First-principles data

Sc-substituted AlN in the layered hexagonal phase, kept flat, with Sc at 16.7% cation-site occupancy, clamped to the wurtzite phase's (0001) plane at -3% biaxial strain, one quasi-random Al40Sc8N48 cell; r2SCAN+rVV10; volume per cation site 19.05 Å³; c/a ratio 1.499; mean in-plane stress (positive if tensile) -54.5 GPa
layered hexagonal (held flat) ZnO with Li on 16.7% of the cation sites and B on 16.7% of the cation sites, stress-free, one quasi-random Zn32Li8B8O48 cell; r2SCAN+rVV10; volume per cation site 20.85 Å³; c/a ratio 1.369